At the HSE level, Co_Ge (site 1 of 2) in Ge3Te4 [R-3m, no. 166] (1 in 12) shows a density of states within about 0.4 eV of the Fermi level of 0.386 states/eV per atom.
According to LDA, AuLi2Sn2 [Fddd, no. 70] has a density of states within about 0.4 eV of the Fermi level of 0.257 states/eV per atom.
According to rVV10, Re_Ta (site 2 of 2) in 6R-Se2Ta (1 in 8) has a density of states within about 0.4 eV of the Fermi level of 0.407 states/eV per atom.
According to OFR2, AlFe2Ge [Pm-3m, no. 221] has a density of states within about 0.4 eV of the Fermi level of 0.914 states/eV per atom.
According to HSE06+D3(BJ), Br_Se (site 1 of 4) in HfSeTe [P3m1, no. 156] (1 in 16) has a density of states within about 0.4 eV of the Fermi level of 0.192 states/eV per atom.
According to EV93, V14MoIr [P4/mmm] has a density of states within about 0.4 eV of the Fermi level of 1.335 states/eV per atom.
According to SCAN+rVV10, Hg_Au (next to 2 Au and 8 Cu) in AlAu5Cu4 [P4/mmm, no. 123] (1 in 20) has a density of states within about 0.4 eV of the Fermi level of 0.278 states/eV per atom.
At the MS2 level, AgZr3 [Pm-3n, no. 223] shows a density of states within about 0.4 eV of the Fermi level of 1.122 states/eV per atom.
According to r²SCAN+D3(BJ)-ATM, neutral S_Se (site 5 of 5) in Hf2SSe5Ta [P3m1, no. 156] (36-atom cell) has a density of states within about 0.4 eV of the Fermi level of 0.253 states/eV per atom.
At the r²SCAN level, a neutral Ni vacancy in Ni2Sn3 [P63/mmc] (30-atom cell) shows a density of states within about 0.4 eV of the Fermi level of 0.347 states/eV per atom.
According to r²SCAN, neutral Co_i in BiCo2O6 [P-31m, no. 162] (27-atom cell) has a density of states within about 0.4 eV of the Fermi level of 0.473 states/eV per atom, a spin polarisation near the Fermi level of -10.64 %, a net spin moment of the cell of 0.536 μB and a largest spin moment on one atom of 0.064 μB.
At the GGA-PBEsol level, Pt_Pd in Ir2PdY3 [C2/m, no. 12] (1 in 4) shows a density of states within about 0.4 eV of the Fermi level of 0.449 states/eV per atom.
At the TM level, Au5Ru4 [I4/mmm, no. 139] shows a density of states within about 0.4 eV of the Fermi level of 1.054 states/eV per atom.
According to r²SCAN, Co_Fe in Fe2MnNZn [P4/mmm, no. 123] (1 in 12) has a density of states within about 0.4 eV of the Fermi level of 0.518 states/eV per atom, a spin polarisation near the Fermi level of -64.73 %, a net spin moment of the cell of 47.88 μB and a largest spin moment on one atom of 3.224 μB.
At the r²SCAN+rVV10 level, neutral Va_Si (next to 1 Si, 5 Ta and 3 Zr) in Si4Ta3Zr2 [P2_1/c, no. 14] (36-atom cell) shows a density of states within about 0.4 eV of the Fermi level of 0.299 states/eV per atom.
At the GAM level, As substituting for S (site 3 of 5) in Hf3S5Te [P3m1] (1 in 20) shows a density of states within about 0.4 eV of the Fermi level of 0.200 states/eV per atom.
According to LDA, neutral Cu_i in Pt2S2SeTe [Cm, no. 8] (36-atom cell) has a density of states within about 0.4 eV of the Fermi level of 0.304 states/eV per atom.
At the r²SCAN level, Mn substituting for Co (next to 4 B, 2 Co and 9 Ni) in FeCo4Ni3B4 [Amm2] (1 in 12) shows a density of states within about 0.4 eV of the Fermi level of 0.584 states/eV per atom, a spin polarisation near the Fermi level of -50.54 %, a net spin moment of the cell of 27.68 μB and a largest spin moment on one atom of 3.196 μB.
According to LDA, Al_Zn in CaScZn4 [F-43m, no. 216] (1 in 16) has a density of states within about 0.4 eV of the Fermi level of 0.593 states/eV per atom.
At the HSE level, rock-salt NbC [Fm-3m] shows a density of states within about 0.4 eV of the Fermi level of 0.301 states/eV per atom.
At the r²SCAN level, a neutral Se vacancy in RbMnSe2 [I-4m2] (36-atom cell) shows a density of states within about 0.4 eV of the Fermi level of 0.411 states/eV per atom, a spin polarisation near the Fermi level of 97.43 %, a net spin moment of the cell of 38 μB and a largest spin moment on one atom of 4.227 μB.
At the r²SCAN level, neutral Al_Pd in AlCuPdZn [P4mm, no. 99] (32-atom cell) shows a density of states within about 0.4 eV of the Fermi level of 0.258 states/eV per atom.
At the GGA-PBEsol level, Sn_Cr in Cr2InTe4 [I4_1/amd, no. 141] (1 in 8) shows a density of states within about 0.4 eV of the Fermi level of 0.372 states/eV per atom, a spin polarisation near the Fermi level of 29.52 %, a net spin moment of the cell of 21.83 μB and a largest spin moment on one atom of 3.284 μB.
At the HSE level, Nb substituting for Co in Co3Si [P63/mmc] (1 in 18) shows a density of states within about 0.4 eV of the Fermi level of 0.458 states/eV per atom.
According to GGA-PBEsol, neutral Va_Si in Ru5Si3 [P6_3/mcm, no. 193] (32-atom cell) has a density of states within about 0.4 eV of the Fermi level of 0.730 states/eV per atom.
At the r²SCAN level, neutral Va_In in InS6Ti3 [R-3, no. 148] (40-atom cell) shows a density of states within about 0.4 eV of the Fermi level of 0.377 states/eV per atom.
At the WC level, neutral Va_Ti in Fe4InTi [F-43m, no. 216] (24-atom cell) (remark: doubtful) shows a density of states within about 0.4 eV of the Fermi level of 0.899 states/eV per atom, a spin polarisation near the Fermi level of -17.94 %, a net spin moment of the cell of 27.89 μB and a largest spin moment on one atom of 1.945 μB.
At the MS0 level, neutral C_i in Al3CoNi3Pt [Pm, no. 6] (24-atom cell) shows a density of states within about 0.4 eV of the Fermi level of 0.485 states/eV per atom.
At the GGA-PBEsol level, neutral Va_V (next to 13 V and 1 Zn) in V8Zn [I4/mmm, no. 139] (27-atom cell) shows a density of states within about 0.4 eV of the Fermi level of 1.255 states/eV per atom.
At the r²SCAN level, Ge4Pd3RhY2 [P-4m2, no. 115] shows a density of states within about 0.4 eV of the Fermi level of 0.468 states/eV per atom.
At the GGA-PBEsol level, neutral Sc_Al in Al3MoSc2 [R-3m, no. 166] (24-atom cell) shows a density of states within about 0.4 eV of the Fermi level of 0.827 states/eV per atom.
According to HISS, Al_Ni in B2NiTi2 [P4/mbm, no. 127] (1 in 8) has a density of states within about 0.4 eV of the Fermi level of 0.273 states/eV per atom.